DFT results

HSE06 predicts that BaSrHfNbO6 (space group F-43m, No. 216) (remark: doubtful) has a density of states within about 0.4 eV of the Fermi energy of 0.197 states/eV per atom.